crystal; space group; system; method; remark; result
Cs3B6H12Se4Br; P63mc; Se on B's site, site 6c at 0.23 0.77 0.37; r2SCAN with HSE06 band edges; -; "zero-phonon line (ZPL) for electron capture at q = 0 3.23 eV; Franck-Condon shift d_FC for capture of an electron by a center of charge 0 1.49 eV; emission maximum assuming radiative electron capture by a center of charge 0 1.74 eV; emission linewidth at 300 K for electron capture by the 0 charge state 0.76 eV"
c-Si; -; Pt-Zn pair (Pt_Si–Zn_Si); hybrid DFT (HSE06); -; "E_b (positive means attraction) for (Pt_Si-Zn_Si)⁰ from Pt_Si⁺ + Zn_Si⁻ 1.90 eV; E_b (positive means attraction) for (Pt_Si-Zn_Si)⁻ from Pt_Si⁰ + Zn_Si⁻ 1.34 eV"
KZn2(BO3)Cl2; R32; Be replacing B; hybrid DFT (HSE06); further charges may be stable; "ε(0/-) − E_v 1.27 eV; E_c − ε(0/-) 4.32 eV"
beta-Ga2O3; C2/m; Sn-O pair (Sn_Ga–O_i); hybrid DFT (HSE06); Sn_Ga–O_i(+1) is lower with its parts further apart; magnetic moment (q = +1) 0 μB